Calculations on the reaction C4H4N* + H2 → pyrrole + H* at a full inhibitor layer of pyrrole (bound by pyrrole → C4H4N* + ½ H2; 4.0 per nm²) on clean (111) surface of copper (1.48 nm² cell, gas at 10 Pa) with transition-state theory on optB88-vdW//r2SCAN+rVV10 (remark: r2SCAN+rVV10 missed its lab check on layers' densities and losses) yield an Arrhenius activation energy E_a with the adsorbed state as initial state, T = 250 °C of 0.90 eV, a common logarithm of the forward reaction rate coefficient (per second, from the adsorbed state) at 250 °C of 1.0, a lg(k_rev/s⁻¹), T = 250 °C of 0.4, an E_a,des of the gaseous product at 250 °C (Arrhenius) of 0.84 eV, a log10 k_des (k_des in s⁻¹) for the gaseous product at 250 °C of 9.0 and a base-10 logarithm of the reactive sticking coefficient, 250 °C of -10.9.

With r2SCAN+rVV10, we obtain for the etch step (*NH)2(*O)SiF + HF(g) → (*NH)(*O)SiF2···*NH2 (HF adding across the Si-N back bond; NH in place of two of the site's O neighbours) on α-cristobalite SiO₂(101) with a single-silanol density of 4.9 × 10^14 cm⁻² (1.63 nm² cell) (remark: this method missed its lab check on barriers; a lower path may exist) an intrinsic barrier from the adsorbed state of 0.92 eV, a transition state energy with respect to the separated reactants of 0.31 eV and an energy barrier for the back reaction of 0.73 eV.

Calculations on polar orthorhombic (Pca21) HfO₂ with Eu on 12.5% of the cation sites and compensating vacancies on 3.12% of the O sites (stress-free, one quasi-random Hf28Eu4O62 cell) with HSE (remark: not checked against measurements; 4f levels left out) yield a calculated energy band gap (counting any defect levels) of 5.39 eV.

With r2SCAN on r2SCAN+rVV10 geometries, we obtain for an unsupported 6-cation-layer HfO₂ (-111) slab cleaved from the monoclinic P21/c phase (bare, doped with 1 Al for Hf and 1 F for O per 44 Å² cell, dopants in the second cation layer) (remark: not checked against measurements) a solution energy (taking up corundum and HF and giving off monoclinic HfO2 and H2O) of 0.187 eV per Al and a change in vacuum-level discontinuity on dopant incorporation (surface near the dopants minus remote surface) of 0.04 eV.